Simulation summary

At the r²SCAN+rVV10 level, the band of the torsion of OH bonded to Si (one mode per cell) at the reacting site before the step Hf-O-H* + ZnEt2 → Hf-O-ZnEt* + C2H6 (earlier: HfCl4 binds at O-H and loses Cl as HCl, then H2O replaces the grafted group's Cl with OH, releasing HCl (three times)) on hydroxylated α-cristobalite SiO₂(101) (single silanols, 4.9 OH/nm²) (1.6 nm² surface cell) (remark: such values missed their lab check in r2SCAN+rVV10) shows a band position (harmonic approximation) of 813 cm-1.